Simulation summary

clean InAs(110) surface, neutral Cd atom on In's site, cell cross-section 1.57 nm² parallel to the surface by RPBE//r2SCAN+rVV10 (remark: r2SCAN+rVV10 missed its lab check) → energy change on moving the atom from the sixth layer to the top layer -0.03 eV, subsurface segregation energy from layer 6 to layer 2, negative if favored 0.00 eV, segregation energy, 6th atomic layer → 3rd atomic layer (negative = favourable) 0.04 eV, E(layer 4) − E(layer 6) 0.00 eV
(0001) face of ruthenium with 25% of its hcp hollows filled by oxygen in a 2×2 superstructure, C atom (in a molecule with no bond to the surface; bonded to 3 H and Si; 3.2 Å above the adsorbate-free surface's top heavy atom; one of 2 alike) of intact adsorbed SiMe3(OMe), surface concentration Γ = 0.99 nm⁻² by r2SCAN ΔSCF on r2SCAN+rVV10 geometries (remark: not checked against measurements; the hole is probably overscreened in this small cell) → core-level C 1s binding-energy shift (relative to C bonded to 3 H and Si in gaseous SiMe3(OMe), after adding the adsorbate-free surface's work function) -0.08 eV, final-state (screening) part of the C 1s shift (relative to C bonded to 3 H and Si in gaseous SiMe3(OMe), after adding the adsorbate-free surface's work function) -1.29 eV
diffusion of the pair of substitutional Sb and a vacancy on Si sites along the (011) twin boundary in C54 TiSi2, axes ordered a < b < c by RPBE (remark: not checked against measurements) → segregation energy of the defect from the TiSi$_{2}$ lattice interior (negative = trapped at the boundary) -0.97 eV
a-InGaZnO (In:Ga:Zn = 1:3:2), O atom (of a hydroxyl; neighbours Ga at 1.88 Å (which has 5 O), Zn at 2.10 Å (5 O); H at 0.971 Å; 0.97 Å from the defect) at an O vacancy holding two H (charge +2; as one H on metal and a hydroxyl; the missing O was bonded to 1 Ga and 3 Zn; nearest metals Zn at 1.8 Å, Zn at 1.9 Å, Ga at 2.2 Å, Zn at 2.9 Å and Ga at 3.3 Å) by LAK ΔSCF on r2SCAN geometries (remark: a learned potential made the glass; without the cell's charged background, about 0.2 eV higher per unit of positive charge) → O 1s core-level shift (CLS) from the mean O binding energy in the pristine film 0.90 eV
OH⁻-induced rupture of the Si–F bond of Si(OH)$_{3}$-F in aqueous media, microsolvated by 2 extra waters, 1 mol/L etchant, associative route by PBE0-D3(BJ)/SMD//B3LYP-D4 (remark: this method missed its lab check) → Δ‡G at 25 °C (greatest increase from the reactants or any preceding local minimum) 51.6 kJ/mol, log10 k (Eyring, per bond, k in s⁻¹, 25 °C, 1 M etchant) 3.8
HfZrO4 (Pc), Ta on Hf's site next to interstitial H, net spin 0 μB at charge -2 and 1 μB at charge -3 by HISS (remark: this method missed its lab check) → (-2/-3) charge transition level above the VBM 5.82 eV, (-2/-3) charge transition level below the CBM 0.67 eV
diffusion of the pair of substitutional Si and a vacancy on Ta sites along the Σ7 (21-30) twin boundary in WC-type TaN by r2SCAN (remark: not checked against measurements; not relaxed in its magnetic state) → lowest-direction migration energy relative to bulk -0.01 eV, migration barrier in the easiest direction minus the bulk's, plus the segregation energy -1.64 eV
Si$_{2}$H$_{6}$* → SiH$_{3}$SiH$_{2}$* + H* on Ir(211) precovered with 12.8 F/nm², 1.09 nm² of surface per periodic cell by harmonic transition-state theory on rev-vdW-DF2 (remark: this method missed its lab check on clean surfaces' barriers; the layer rearranges into a higher form than its reference, and a lower one may exist; an adsorbate has partly split; an adsorbed state may be short-lived; the barrier may be too low, as DFT didn't follow the whole path; an earlier saddle may be higher) → log10 of the reverse rate coefficient in s⁻¹ per surface site at 300 °C, for unit coverages of the reacting species 1.6
GaAs(110) with one OH on each top Ga and one H on each top As, with adsorbed CH$_{4}$, intact molecule, surface coverage 0.74 nm^-2 by rev-vdW-DF2//r2SCAN+rVV10 (remark: not checked against measurements; the surface is metastable, as it has a lower form) → adsorption energy (negative if bound) -0.12 eV
gaseous AlH(NHMe), name: hydrido(methylamido)aluminium by binary-encounter-Bethe (BEB) theory on G0W0 levels//ωB97X-D3(BJ) (remark: not checked against measurements) → incident electron energy at maximum ionization cross section 64 eV
cassiterite (tin dioxide), indium–indium defect pair (InSn–InSn), charge 0, spin 1, about Cs symmetry, nucleus: In with 6 O at 2.07 to 2.30 Å, part of the defect, 2.25 Å from the atom with the most spin by PBEsol on HSE06 geometries (remark: not a gapped ground state in this method) → ¹¹⁵In nuclear quadrupole coupling constant 177 MHz, spin density integrated over the atom's Voronoi cell -0.008 electrons
amorphous In-Ga-Zn oxide (In:Ga:Zn = 3:1:1), O atom (bonded to 3 In; to 2 In and 1 Zn without the defect; 2.13 Å from the defect) at interstitial H (charge -1; as H on metal; nearest metals Zn at 1.6 Å, In at 1.9 Å, In at 3.0 Å, In at 3.4 Å and In at 3.5 Å) by HSE06 on r2SCAN geometries (remark: such values missed their lab check; a learned potential made the glass; usually not the lowest form at this charge) → nuclear quadrupole coupling constant C_Q of ¹⁷O 4.24 MHz
model 2 of the amorphous SiO$_{2}$/amorphous InGaZnO$_{4}$ heterostructure, O atom (bonded to 1 Zn at 2.03 Å and 2 In at 2.09 to 2.10 Å; 2.6 Å from the defect's centre; 3.1 Å into the amorphous InGaZnO4 from the interface) at a Ga vacancy with added H (charge 0; 1.3 Å into the amorphous InGaZnO4 from the interface) in a stack by HSE06 (remark: one small model of the interface; includes a wider rearrangement of the stack; atoms move off their sites) → ground-state intrinsic atomic orbital charge q$_{IAO}$ of O -0.96 e
monoclinic hafnium oxide, niobium–barium defect pair (NbHf–BaHf), charge state -1 by r2SCAN (remark: such values missed their lab check) → O 1s XPS binding energy shift from the pristine host (initial-state approximation, one atom 4.1 Å away from the defect center) -0.69 eV, O 1s XPS binding energy shift from the pristine host (initial-state approximation, one atom 5.8 Å away from the defect center) -0.50 eV
in-plane Zr diffusion at the Rh(111)/TiN(111) coincidence interface (Ti-terminated TiN), periodic interface cell with 16:13 surface cells, 13.9° between the lattices, TiN strain -0.4% × -0.4% by RPBE (remark: the same calculation in r2SCAN missed its lab check; an idealized interface; metastable, as the host can rebuild around the defect) → E$_{m}$(Zr_Rh–V_Rh) along [-101] 1.70 eV, E$_{m}$(Zr_Rh–V_Rh) along [1-21] 1.70 eV
the product complex of the gas-phase ligand exchange TiHCpCl2 + AlH3 → TiH2CpCl + AlH2Cl, singlet by ωB97X-D3(BJ) → Ti-Cl bond length (bond that breaks during the reaction) 4.11 angstrom, Mayer bond order of the reaction's scissile Ti–Cl bond 0.00, Al-H bond length (bond that breaks during the reaction) 1.72 angstrom, Mayer bond order of the reaction's scissile Al–H bond 0.48, Ti–H separation for the bond created by the reaction 1.81 angstrom, MBO of the Ti–H bond that forms in the reaction 0.45
Hf0.5Zr0.5O2/SiO2 on Si(001), O atom (bonded to 2 Si at 1.62 to 1.69 Å with an angle of 140°; 3.4 Å from the defect's centre; 1.0 Å into the amorphous SiO2 from the Si/SiO2 interface at the channel's upper face) at a Si dangling bond (backed by three Si) (charge -1; 0.2 Å into the Si from the Si/SiO2 interface at the channel's upper face) in a stack by HSE06 ΔSCF (remark: atoms' shifts narrowly missed their lab check; one small model of the interface) → O 1s core-electron binding energy (CEBE) minus its mean inside the amorphous SiO$_{2}$ on the channel's top face without the defect -1.23 eV
silicon-rich hydrogenated amorphous silicon nitride (SiN:H) with 13% H (modelled as Si52N56H16), reaction Si-Si + NH3 → Si-NH2 + H-Si of one molecule with one Si-Si bond, mean over 3 typical bonds by r2SCAN on r2SCAN+rVV10 geometries (remark: barely checked against measurements; the glass is a bond-switching model; probably about 0.2 eV too low, to judge by coupled cluster on molecules; many such bonds gave no path; at some sites a higher saddle may lie on the way) → saddle-point energy (isolated molecule + pristine glass taken as zero) 2.77 eV
Cl/Ge(100)-(2×1) (two Cl per dimer, one on each atom), one impact of a neutral 50 eV Ar atom, polar angle 0°, aim offset 0.1 Å from the middle of the largest open gap between the top atoms, incoming line 0.09 Å from Ge (2.6 Å below top) and 1.91 Å from Ge (4.0 Å below top), 0 K substrate, depths below the host's highest atom, negative above it by r2SCAN molecular dynamics (remark: one trajectory, not a mean) → potential energy gain after 26.1 fs 1.00 eV, potential energy gain after 30.3 fs 3.49 eV, potential energy gain after 41.2 fs 34.37 eV, potential energy gain after 88.9 fs 26.14 eV, potential energy gain after 131 fs 15.53 eV, potential energy gain after 174.7 fs 15.26 eV
[Cr(C$_{4}$H$_{5}$O$_{6}$)(H$_{2}$O)$_{4}$]²⁺ in aqueous solution, octahedral, quartet, ligand bound by 1 alcohol OH and 1 carboxyl O, protonated at alcohol O, carboxyl O and coordinated alcohol O; ligand, in any protonation state: L-tartrate by ωB97M-V/SMD//B3LYP-D4 with no outer waters → Cr–ligand Wiberg bond order (carboxyl O donor) 0.50, Wiberg bond order of the Cr–OH bond to the ligand's alcohol group 0.35, minimum Cr–water Wiberg bond order 0.32, greatest Cr–O$_{w}$ Wiberg index among the water ligands 0.37
amorphous Ga-Zn mixed oxide with a molar Ga-to-Zn ratio of 1:1, O atom (bonded to 2 Ga and 1 Zn; 2.95 Å from the defect) at an O vacancy holding two H (charge 0; as two H on metals; the missing O was bonded to 1 Ga and 2 Zn; nearest metals Ga at 1.8 Å, Zn at 2.0 Å, Zn at 2.1 Å, Zn at 2.8 Å and Zn at 3.7 Å) by HSE06 on r2SCAN geometries (remark: such values missed their lab check; a learned potential made the glass; the sign means little, as η is near 1) → nuclear quadrupole coupling constant C_Q of ¹⁷O 5.40 MHz
reaction Al(CH3CH(CH2)CH3)3* → Al(CH3CH(CH2)CH3)2* + CH3CH(CH2)CH3* on Al/Sc-terminated Al3Sc(111) precovered with 2.5 CH3CH(CH2)CH3 per nm², 2.03 nm² of surface per periodic cell by harmonic transition-state theory on r2SCAN+rVV10//rev-vdW-DF2 (remark: the same calculation in rev-vdW-DF2 missed its lab check on clean surfaces' barriers; may be too fast, as any rise to the separated fragments isn't counted) → log10 of the forward rate constant in s⁻¹ at 200 °C 8.1, log10 of the forward rate constant in s⁻¹ at 300 °C 8.6, log10 of the forward rate constant in s⁻¹ at 400 °C 9.0
HCN adsorbed on Al/Cu-terminated η2-CuAl(001) (axes b < c < a) by rev-vdW-DF2 → zero-point energy change on adsorption (ΔZPE) 0.05 eV, sum of net atomic Bader charges over the adsorbate -1.27 e, work function shift on adsorption at 1 adsorbate per 1.23 nm² 0.26 eV, highest harmonic vibrational frequency of the adsorbate 2809 cm-1
reaction Rh(cod)(Cp)* + O* → Rh(cyclo[CCHCHCHCH])(cod)* + OH* on Rh(100), cod: 1,5-cyclooctadiene by harmonic transition-state theory on RPBE//rev-vdW-DF2 → log10 of the forward reaction rate per site in s⁻¹ at unit coverages and 200 °C 3.9, log10 of the forward reaction rate per site in s⁻¹ at unit coverages and 300 °C 5.3, log10 of the forward reaction rate per site in s⁻¹ at unit coverages and 400 °C 6.4
a-InGaZnO (In:Ga:Zn = 5:1:3), O atom (of those within 4 Å) whose 1s level changes most at an O vacancy (charge +2) by r2SCAN with half a core hole (remark: such values missed their lab check; a learned potential made the glass; some sites aren't minima in HSE06; some sites include a lasting rearrangement of the glass) → ⟨E$_{onset}$⟩ of the O K edge (mean of 27 sites, σ$_{abs}$ = 0.25 Mb, broadening 1 eV, aligned to exp. ZnO peak) 531.39 eV, onset energy E$_{onset}$ of the O K absorption edge at 0.25 Mb (smallest of 27 site values, 1 eV broadening, calibrated against the measured ZnO peak) 530.64 eV, upper end of the range of oxygen K-edge onsets across 27 sites (defined at 0.25 Mb, 1 eV spectral broadening, energy axis calibrated with the measured ZnO peak) 532.20 eV, 1σ dispersion in the onset position of the oxygen K absorption edge over 27 sites 0.42 eV, mean O K-edge onset energy of the 6 sites coordinated by 2 In and 2 Zn (at a cross section of 0.25 Mb, 1 eV broadening, aligned to the experimental ZnO peak) 531.10 eV, mean O K-edge onset energy of the 5 sites coordinated by 3 In and 1 Zn (at a cross section of 0.25 Mb, 1 eV broadening, aligned to the experimental ZnO peak) 531.36 eV
a-InGaZnO (In:Ga:Zn = 1:4:1), In atom (bonded to 5 O; 2.31 Å from the defect) at an O vacancy (charge +2; the missing O was bonded to 2 In and 1 Ga; nearest metals In at 2.3 Å, Ga at 2.7 Å, In at 2.8 Å, Ga at 3.1 Å and Ga at 3.3 Å) by HSE06 on r2SCAN geometries (remark: such values missed their lab check, which had only other elements; a learned potential made the glass) → indium-115 quadrupolar coupling C_Q -259 MHz
4H-SiC (P63mc), F on C's site next to vanadium (V, which isn't a vacancy) on Si's site, in its lowest form at each charge by DD-r2SCAN (remark: not checked against measurements) → lowest principal value of the elastic dipole tensor for q = -1, E$_{F}$ = E$_{VBM}$ (positive = expansive) -0.9 eV, middle eigenvalue of the elastic dipole tensor, charge state -1, E$_{F}$ at the valence band maximum (positive for lattice expansion) 6.6 eV, largest principal value of the elastic dipole tensor in charge state -1 with the Fermi level at the VBM (positive for lattice expansion) 38.2 eV
a-InGaZnO (In:Ga:Zn = 10:1:1), O atom (bonded to 4 In; 2.84 Å from the defect) at an O vacancy (charge +2; the missing O was bonded to 3 In and 1 Ga; nearest metals Ga at 2.0 Å, In at 2.3 Å, In at 2.4 Å, In at 2.9 Å and In at 3.5 Å) by r2SCAN (remark: such values missed their lab check; a learned potential made the glass; includes a lasting rearrangement of the glass) → nuclear quadrupole coupling constant C_Q of ¹⁷O 1.71 MHz, asymmetry parameter of the nuclear quadrupole interaction 0.43
the reaction SiH3CH3* → CH3* + SiH3* on Si-terminated TaSi2(10-12) precovered with 3.9 N(CH3)2 per nm², 1.53 nm² cell by harmonic transition-state theory on RPBE//rev-vdW-DF2 (remark: the surface itself rearranges; the layer rearranges into a higher form than its reference, and a lower one may exist; only an estimate, as no saddle converged) → log10 of the reverse rate coefficient in s⁻¹ per surface site at 300 °C, for unit coverages of the reacting species -9.2
SiH$_{3}$Cl* → SiH$_{2}$Cl* + H* on Cl-precovered, Si-terminated tetragonal WSi$_{2}$(112) (8.0 Cl/nm²), 1.24 nm² of surface per periodic cell by r2SCAN+rVV10//rev-vdW-DF2 (remark: the same calculation in rev-vdW-DF2 missed its lab check on clean surfaces' barriers; the surface itself rearranges; the layer rearranges into a lower form than its reference; the layer rearranges into a higher form than its reference, and a lower one may exist; the layer has a lower arrangement that the search missed; may include a further rebuilding of the surface) → activation energy of the reverse reaction from the separately adsorbed products 1.57 eV
bare TiN(100), ordered monolayer of the carboxylic acid C7H5F9O2 (R-COOH → RCOO* + ½ H2, R = 1H,1H,2H,2H-perfluorohexyl), 3.2 molecules per nm², 2 per cell by BEEF-vdW on rev-vdW-DF2 geometries (remark: this kind of calculation missed its lab check; such changes were mostly too negative) → work function shift ΔΦ on coating 1.28 eV
gas-phase abstraction Ru(chd)(CO)3 + Br → Ru(cyclo[CH2CHCHCHCHCH])(CO)3 + HBr, chd: 1,3-cyclohexadiene by r2SCAN-D4//ωB97X-D3(BJ) (remark: the same calculation in ωB97M-V missed its lab check on activation energies; the saddle lies below the separated products) → doublet TS enthalpy relative to isolated reactants (T = 298 K) -50.1 kJ/mol